Calculated properties

GaAl3P2Bi2 (R3m), +1.5% biaxial strain in the (0001) plane, other dimensions held
functional: DFT-r2SCAN
remark: without LO-TO splitting
ω_max(Γ): 420 cm^-1

Zn₂Cd₃Se₂Te₃ (R3m), +0.75% biaxial strain in the (0001) plane
functional: PET-OMat-S (machine-learned potential)
remark: without LO-TO splitting
ω_max(Γ): 204 cm^-1